DFT results

| formula | space group | system | method | remark | result |
|---|---|---|---|---|---|
| Y4NbN5 | I4 | (110) surface, 10.6 Å film | PET-OMAD-S (machine-learned potential) | doubtful | surface energy per unit area 1.69 J/m² |
| Ba$_2$SiSe$_5$ | #8 | neutral Se vacancy (site 3 of 4), 32 atoms per supercell | WC | - | computed widest band gap in the vicinity of the Fermi level 1.143 eV; computed E$_{LUMO}$ − E$_{HOMO}$ 1.143 eV |
| In$_4$Al$_3$As$_6$Sb | #8 | neutral As vacancy (site 2 of 6), 42 atoms per supercell | hybrid DFT (HSE06) | doubtful | total spin magnetic moment of the cell 0.500 Bohr magnetons; maximum spin magnetic moment on a single atom 0.077 Bohr magnetons |
| Ru$_2$Ir$_3$Zn(101) surface | #123 | 13.1 Å thick film | vdW-DF | - | DOS within ~0.2 eV of E$_F$ 0.948 states/eV per atom |
| Pt$_7$PdGe$_3$Si$_5$ | #6 | - | DFT-PBEsol | - | DOS within ~0.4 eV of E$_F$ 0.263 states/eV per atom |
| SrPd$_4$In | #216 | substitutional Co on the Pd site, 1 out of 16 | DFT (r2SCAN) | - | DOS within ~0.4 eV of E$_F$ 0.416 states/eV per atom; spin polarization P close to the Fermi level -12.02 %; total spin magnetic moment of the cell 2.439 Bohr magnetons; maximum spin magnetic moment on a single atom 2.068 Bohr magnetons |
| cubic Laves phase YbIr$_2$ | - | neutral N interstitial, 24 atoms per supercell | r2SCAN-L | - | DOS within ~0.4 eV of E$_F$ 0.728 states/eV per atom |
| RhIn$_4$ | #10 | - | DFT (r2SCAN) | - | DOS within ~0.4 eV of E$_F$ 0.464 states/eV per atom |
| Hf$_4$ZrSe$_8$Te$_2$ | #8 | - | HSE06+D3(BJ) | - | computed minimum direct band gap 0.513 eV |
| Cs$_2$LiAgCl$_4$ | #99 | - | DFT (r2SCAN) | - | E$_f$ -1.81 eV atom⁻¹ |
| Ru$_3$Ga$_2$Al | - | (010) film, roughly 13 Å in thickness, a {110} face of the cubic parent, outermost gallium substituted with silicon | hybrid DFT (HSE06) | - | DOS within ~0.2 eV of E$_F$ 0.406 states/eV per atom |
| Ta$_6$WC$_7$ | #2 | neutral C vacancy (site 2 of 4), 42 atoms per supercell, pure elements as reference | DFT-PBEsol | doubtful: it relaxed to a cell whose proportions differ from the given one's by over 8% | formation energy 0.57 eV |
| Mg$_3$WRh$_4$(100) surface | #139 | 10.9 Å thick film | r2SCAN+D3(BJ)-ATM | - | DOS within ~0.2 eV of E$_F$ 0.436 states/eV per atom |
| Eu2O2S | P-3m1 | (10-11) surface, 5.9 Å film | hybrid DFT (HSE06) | doubtful | E$_{vac}$ − E$_{CBM}$ 1.68 eV |
| SrNi$_4$Sn$_2$ | - | (101) film, roughly 8 Å in thickness, outermost Ni sites occupied by Pd | DFT (r2SCAN) | - | DOS within ~0.2 eV of E$_F$ 0.650 states/eV per atom |
| Ir$_5$ZnAl$_4$(110) surface | #123 | 8.4 Å thick film | r2SCAN+D3(BJ) | - | DOS within ~0.2 eV of E$_F$ 0.480 states/eV per atom |
| Nb$_2$SC MAX phase | - | neutral N interstitial, 32 atoms per supercell | DFT-PBEsol | - | largest atomic shift in the host crystal 0.144 Å |
| InAl$_2$P$_3$ | #9 | - | HISS | - | computed minimum direct band gap 2.808 eV |
| Mg6W3O14N | Cm | middle pair | DFT-PBEsol | - | computed widest band gap in the vicinity of the Fermi level 1.815 eV; computed E$_{LUMO}$ − E$_{HOMO}$ 1.815 eV |
| Ca$_6$NbO$_8$ | #139 | neutral O vacancy (6-fold site), 30 atoms per supercell | DFT (r2SCAN) | - | DOS within ~0.4 eV of E$_F$ 0.406 states/eV per atom |
| LaRh$_2$Si$_2$N(100) surface | #139 | 6.0 Å thick film | SOGGA | doubtful: it includes the strain energy of another functional's geometry | surface energy per unit area 2.06 J/m² |
| Ni$_3$Cu$_5$In$_4$(10-10) surface | #164 | 7.4 Å thick film | r2SCAN+rVV10 | - | DOS within ~0.2 eV of E$_F$ 0.535 states/eV per atom |
| Sc$_3$In$_5$ | #65 | - | hybrid DFT (HSE06) | - | DOS within ~0.4 eV of E$_F$ 0.459 states/eV per atom |
| Zr3CoAl3Sn2 | P31m | neutral Al vacancy, 27-atom cell | TASK | - | DOS within ~0.4 eV of E$_F$ 0.461 states/eV per atom; spin polarization P close to the Fermi level 12.17 %; total spin magnetic moment of the cell 4.269 Bohr magnetons; maximum spin magnetic moment on a single atom 1.167 Bohr magnetons |
| Hf2MoPd | Fm-3m | neutral Hf-on-Mo antisite, 32-atom cell | r2SCAN+SOC | - | DOS within ~0.4 eV of E$_F$ 0.596 states/eV per atom |
| HfRh$_4$Zn$_2$Al | #123 | - | DFT-PBEsol | - | DOS within ~0.4 eV of E$_F$ 0.249 states/eV per atom |
| VGaO$_3$ | #194 | - | DFT-PBEsol | - | magnetization M 0.40 μ_B/atom |
| CaSn$_2$S$_3$ | #139 | - | r2SCAN+SOC | - | computed minimum direct band gap 0.313 eV |
| Sn$_4$GeTe$_5$ | #12 | neutral antisite Sn on the Te sublattice (site 1 of 3), 30 atoms per supercell, pure elements as reference | DFT (r2SCAN) | doubtful | formation energy 1.25 eV |
| Mn2FeSn | F-43m | (110) surface, 8.4 Å film | HISS | - | electron work function 4.20 eV |
| Mn$_3$Cu$_4$Ge$_2$(10-10) surface | #189 | 12.0 Å thick film | HISS | doubtful: it includes the strain energy of another functional's geometry | surface energy per unit area 0.96 J/m² |
| TiTaNbIr | F-43m | (110) surface, 8.9 Å film | DFT (LDA) | - | DOS within ~0.2 eV of E$_F$ 1.117 states/eV per atom |